Computed values

1. gas-phase reaction Ti(tBu)(OMe)3 → TiH(OMe)3 + Me2C=CH2: PBE0-D3(BJ) magnitude of the imaginary vibrational frequency at the first-order saddle point 444 cm-1, length of the C-H bond being cleaved at the first-order saddle point 1.678 Å, length of the Ti-C bond being cleaved at the first-order saddle point 2.471 Å, transition-state Ti-H bond length (bond being formed) 1.726 Å